First-principles data

Nb3VSi2C2 [No. 156], lattice parameters set to Nb3VGa2C2 values
functional: PBEsol
resistivity from phonons at 300 K (in the basal plane): 19.59 μΩ cm
resistivity from phonons at 300 K (along c): 59.14 μΩ cm
electron-phonon coupling constant λ: 0.598
electrons' mean free path at 300 K: 4.397 nm